Within r²SCAN on r²SCAN+rVV10 geometries, intact adsorbed MeOH on hydroxylated monoclinic HfO2(-111), with 2.3 terminal OH, 2.3 bridging OH and 2.3 H2O per nm² (coverage 0.76 per nm²) is found to have an E_vac(with adsorbate) − E_vac(without adsorbate) of -0.42 eV.
Intact adsorbed HNMe2 on clean anatase TiO2(101) surface (adsorption density 0.86 nm⁻²) was studied in r²SCAN on r²SCAN+rVV10 geometries, where its E_vac(with adsorbate) − E_vac(without adsorbate) equals -0.83 eV.